Computed values

graphite (C) (P63/mmc), -1% biaxial strain in the (0001) plane
functional: rev-vdW-DF2
strain along the (0001) plane normal: -0.219 %

NiSiC (F$\bar{4}$3m, no. 216)
functional: PBE
cell volume per atom: 10.8 Å³/atom